Calculated properties

[r2SCAN meta-GGA] Nd₃TaO₇ [C222₁], at 600 K: frequency at which the normalised accumulated lattice thermal conductivity reaches 50% = 51 cm-1, frequency at which the normalised accumulated lattice thermal conductivity reaches 90% = 197 cm-1
[r2SCAN meta-GGA] Li₃Al(BO₃)₂ [P1̄], at 600 K: frequency at which the normalised accumulated lattice thermal conductivity reaches 50% = 76 cm-1, frequency at which the normalised accumulated lattice thermal conductivity reaches 90% = 393 cm-1
[r2SCAN meta-GGA] Rb₄MgF₆ [R3̄c], at 300 K: frequency at which the normalised accumulated lattice thermal conductivity reaches 50% = 33 cm-1, frequency at which the normalised accumulated lattice thermal conductivity reaches 90% = 161 cm-1
[r²SCAN+U] hexagonal lithium manganese borate, at 600 K: frequency at which the normalised accumulated lattice thermal conductivity reaches 50% = 75 cm-1, frequency at which the normalised accumulated lattice thermal conductivity reaches 90% = 226 cm-1
[r²SCAN+U] MgCrF₆ [R3̄], at 600 K: frequency at which the normalised accumulated lattice thermal conductivity reaches 50% = 80 cm-1, frequency at which the normalised accumulated lattice thermal conductivity reaches 90% = 330 cm-1
[r2SCAN meta-GGA] Mg2ScNbO6 [R3], at 300 K: frequency at which the normalised accumulated lattice thermal conductivity reaches 50% = 83 cm-1, frequency at which the normalised accumulated lattice thermal conductivity reaches 90% = 196 cm-1
[r2SCAN meta-GGA] MgZnS2 [Cm], at 600 K: frequency at which the normalised accumulated lattice thermal conductivity reaches 50% = 48 cm-1, frequency at which the normalised accumulated lattice thermal conductivity reaches 90% = 128 cm-1
[r2SCAN meta-GGA] Zn₃Ta₂O₈ [C2/c], at 300 K: frequency at which the normalised accumulated lattice thermal conductivity reaches 50% = 39 cm-1, frequency at which the normalised accumulated lattice thermal conductivity reaches 90% = 113 cm-1
[r2SCAN meta-GGA] YMoN₃ [P2₁/m], at 600 K: frequency at which the normalised accumulated lattice thermal conductivity reaches 50% = 71 cm-1, frequency at which the normalised accumulated lattice thermal conductivity reaches 90% = 182 cm-1
[r2SCAN meta-GGA] FeSeS [Pmn21], at 300 K: frequency at which the normalised accumulated lattice thermal conductivity reaches 50% = 118 cm-1, frequency at which the normalised accumulated lattice thermal conductivity reaches 90% = 237 cm-1
[r²SCAN+rVV10] Ba₂Bi₂O₂Te₃ [C2/m], at 300 K: frequency at which the normalised accumulated lattice thermal conductivity reaches 50% = 38 cm-1, frequency at which the normalised accumulated lattice thermal conductivity reaches 90% = 266 cm-1
[r2SCAN meta-GGA] orthorhombic Tb₂TiO₅, at 600 K: frequency at which the normalised accumulated lattice thermal conductivity reaches 50% = 53 cm-1, frequency at which the normalised accumulated lattice thermal conductivity reaches 90% = 191 cm-1
[r²SCAN+rVV10] Y₂NBr₂Cl [C2/m], at 600 K: frequency at which the normalised accumulated lattice thermal conductivity reaches 50% = 49 cm-1, frequency at which the normalised accumulated lattice thermal conductivity reaches 90% = 168 cm-1
[r²SCAN+rVV10] MnPSe₃ (manganese phosphorus triselenide) [R3̄], at 300 K: frequency at which the normalised accumulated lattice thermal conductivity reaches 50% = 42 cm-1, frequency at which the normalised accumulated lattice thermal conductivity reaches 90% = 81 cm-1
[r²SCAN+rVV10] Ba₆ZrS₈ [Fm3̄m], at 300 K: frequency at which the normalised accumulated lattice thermal conductivity reaches 50% = 29 cm-1, frequency at which the normalised accumulated lattice thermal conductivity reaches 90% = 84 cm-1
[r²SCAN+U] Rb3Sr2UO6 [C2/m], at 300 K: frequency at which the normalised accumulated lattice thermal conductivity reaches 50% = 52 cm-1, frequency at which the normalised accumulated lattice thermal conductivity reaches 90% = 348 cm-1
[r²SCAN+rVV10] Ba₅CrN₅ [C2/m], at 600 K: frequency at which the normalised accumulated lattice thermal conductivity reaches 50% = 30 cm-1, frequency at which the normalised accumulated lattice thermal conductivity reaches 90% = 79 cm-1
[r²SCAN+rVV10] Sr₅As₂P₆ [C2/m], at 300 K: frequency at which the normalised accumulated lattice thermal conductivity reaches 50% = 43 cm-1, frequency at which the normalised accumulated lattice thermal conductivity reaches 90% = 113 cm-1
[r2SCAN meta-GGA] SrMgZnF₆ [P3̄1c], at 300 K: frequency at which the normalised accumulated lattice thermal conductivity reaches 50% = 55 cm-1, frequency at which the normalised accumulated lattice thermal conductivity reaches 90% = 133 cm-1
[r2SCAN meta-GGA] BaNbSbO6 [P-31c], at 300 K: frequency at which the normalised accumulated lattice thermal conductivity reaches 50% = 57 cm-1, frequency at which the normalised accumulated lattice thermal conductivity reaches 90% = 266 cm-1
[r2SCAN meta-GGA] BaGe₄O₉ (barium tetragermanate) [P321], at 600 K: frequency at which the normalised accumulated lattice thermal conductivity reaches 50% = 60 cm-1, frequency at which the normalised accumulated lattice thermal conductivity reaches 90% = 298 cm-1
[r²SCAN+rVV10] Ta2PdSe2S4 [C2/m], at 600 K: frequency at which the normalised accumulated lattice thermal conductivity reaches 50% = 46 cm-1, frequency at which the normalised accumulated lattice thermal conductivity reaches 90% = 126 cm-1
[r2SCAN meta-GGA] Sc2SiO5 [I41/amd], at 600 K: frequency at which the normalised accumulated lattice thermal conductivity reaches 50% = 110 cm-1, frequency at which the normalised accumulated lattice thermal conductivity reaches 90% = 328 cm-1
[r2SCAN meta-GGA] BaSm₂O₄ [Pnma], at 600 K: frequency at which the normalised accumulated lattice thermal conductivity reaches 50% = 53 cm-1, frequency at which the normalised accumulated lattice thermal conductivity reaches 90% = 133 cm-1
[r2SCAN meta-GGA] sodalite-type Li₄Al₃Si₃O₁₂Cl, at 600 K: frequency at which the normalised accumulated lattice thermal conductivity reaches 50% = 59 cm-1, frequency at which the normalised accumulated lattice thermal conductivity reaches 90% = 158 cm-1
[r2SCAN meta-GGA] Sr₂Cu(HSeO₃)₂(SeO₃)₂ [P1̄], at 300 K: frequency at which the normalised accumulated lattice thermal conductivity reaches 50% = 37 cm-1, frequency at which the normalised accumulated lattice thermal conductivity reaches 90% = 146 cm-1
[r2SCAN meta-GGA] InAlO₃ [Pnma], at 600 K: frequency at which the normalised accumulated lattice thermal conductivity reaches 50% = 79 cm-1, frequency at which the normalised accumulated lattice thermal conductivity reaches 90% = 403 cm-1
[r2SCAN meta-GGA] ScAlO3 [P21/m], at 600 K: frequency at which the normalised accumulated lattice thermal conductivity reaches 50% = 103 cm-1, frequency at which the normalised accumulated lattice thermal conductivity reaches 90% = 285 cm-1
[r²SCAN+rVV10] MgAl₂S₄ (magnesium thioaluminate) [R3̄m], at 300 K: frequency at which the normalised accumulated lattice thermal conductivity reaches 50% = 90 cm-1, frequency at which the normalised accumulated lattice thermal conductivity reaches 90% = 173 cm-1
[r2SCAN meta-GGA] NiGe₂ (nickel digermanide) [Cmce], at 300 K: frequency at which the normalised accumulated lattice thermal conductivity reaches 50% = 61 cm-1, frequency at which the normalised accumulated lattice thermal conductivity reaches 90% = 148 cm-1
[r²SCAN+U] Sr₃CaMnO₆ [R3̄c], at 300 K: frequency at which the normalised accumulated lattice thermal conductivity reaches 50% = 74 cm-1, frequency at which the normalised accumulated lattice thermal conductivity reaches 90% = 241 cm-1
[r2SCAN meta-GGA] stibiocolumbite (NbSbO₄), at 600 K: frequency at which the normalised accumulated lattice thermal conductivity reaches 50% = 62 cm-1, frequency at which the normalised accumulated lattice thermal conductivity reaches 90% = 401 cm-1